First-principles data

[r²SCAN+rVV10] rhombohedral Ac2AsP [R-3m]: bulk modulus B_0 = 69 GPa
[r²SCAN+rVV10] monoclinic Sr2CdWO6: bulk modulus B_0 = 142 GPa
[DFT-PBEsol] tetragonal LiTaGa2 intermetallic [P4/mmm]: bulk modulus B_0 = 118 GPa
[DFT-r2SCAN] monoclinic Al2Ge2O7 [C2/c]: bulk modulus B_0 = 121 GPa
[DFT-r2SCAN] monoclinic Ca2UN3 (calcium uranium nitride) [C2/m]: bulk modulus B_0 = 132 GPa
[DFT-r2SCAN] Ca2Pd [P-62m]: bulk modulus B_0 = 40 GPa
[r²SCAN+rVV10] trigonal GaCl3 (gallium chloride) [P-31m]: bulk modulus B_0 = 21 GPa
[r²SCAN+rVV10] monoclinic Ag2Al2TeSe3 [C2]: bulk modulus B_0 = 57 GPa
[r²SCAN+U] NiAl4GeO9 [Cc]: bulk modulus B_0 = 244 GPa
[DFT-r2SCAN] hexagonal Ti7WC8 (titanium tungsten carbide) [P63/mmc]: bulk modulus B_0 = 280 GPa
[DFT-r2SCAN] Ca6Au5 [Immm]: bulk modulus B_0 = 47 GPa
[DFT (LDA)] tetragonal Hf2ZnSbAs2 [P-4m2]: bulk modulus B_0 = 122 GPa